DFT results

In the lab, AgCl (Fm-3m) shows a cohesive energy of 127 kcal/mol, or 2.75 eV per atom. In the lab, AgCl (cerargyrite, Fm-3m) shows a density of 5.56 g/cm³ (given as specific gravity). Within r2SCAN+rVV10, AgCl (F-43m) is found to have a volumetric mass density of 4.55 g cm⁻³, an energy relative to competing phases of 93 meV atom⁻¹ and a cohesion energy of 2.82 eV per atom. lithium zinc silicide (Li8Zn5Si3) (R3m, no. 160) was studied in r2SCAN+rVV10, where its volumetric mass density equals 3.36 g cm⁻³, its cohesion energy equals 2.48 eV per atom and its total DOS at the Fermi energy equals 0.262 per eV per atom. Within r2SCAN, Au4O(SO4) (P-4, no. 81) is found to have a volumetric mass density of 7.47 g cm⁻³, an energy relative to competing phases of 184 meV atom⁻¹ and a cohesion energy of 3.48 eV per atom. Experimentally, LaOCl (P4/nmm) has a density of 5.41 g/cm³. Within r2SCAN, LaOCl (R-3m) is found to have a volumetric mass density of 4.49 g cm⁻³, an energy relative to competing phases of 108 meV atom⁻¹ and a cohesion energy of 6.09 eV per atom. Within r2SCAN+rVV10, LiCaSb (Pnma) is found to have a volumetric mass density of 3.85 g cm⁻³, an energy relative to competing phases of -99 meV atom⁻¹ and a cohesion energy of 3.32 eV per atom. Within r2SCAN+rVV10, K2LiBP2 (P2_1/c, no. 14) is found to have a volumetric mass density of 1.79 g cm⁻³, an energy relative to competing phases of 70 meV atom⁻¹ and a cohesion energy of 3.34 eV per atom. lead magnesium sulfide (PbMgS2) (R-3m, no. 166) was studied in r2SCAN, where its volumetric mass density equals 5.55 g cm⁻³ and its energy relative to competing phases equals 67 meV atom⁻¹. Within r2SCAN, titanium ruthenium carbide (Ti2RuC) (I4mm, no. 107) is found to have a volumetric mass density of 6.77 g cm⁻³, an energy relative to competing phases of 125 meV atom⁻¹, a cohesion energy of 6.60 eV per atom and a total DOS at the Fermi energy of 0.07 per eV per atom.